DFT results

Cs12Pb12B12Se37 (P1, #1) / r2SCAN+rVV10 / formation energy: -0.72 eV/atom
Zn2ZrO4 (Pc, #7) / r²SCAN / formation energy: -2.49 eV/atom